Q: What does r²SCAN give for Ba3Si2GeO9 [R-3m, rhombohedral] (remark: doubtful: the cell and its end members may not have kept one structure)?
A: The enthalpy of mixing ΔH_mix from the R-3m end members BaSiO3 and BaGeO3 is 40.03 meV per atom.

Task: estimate the AM05 result for a neutral Si-on-Ni antisite defect (site 3 of 3) in Ca2Ni4InSi3 [P-4m2, tetragonal] (30-atom cell).
Answer: mean density of states in a window of roughly ±0.4 eV centred on EF 0.532 states/eV per atom